According to r2SCAN meta-GGA, Ni2AuGa2 (P4/mbm) has a mean interband ε″ (800–2500 nm) of 21.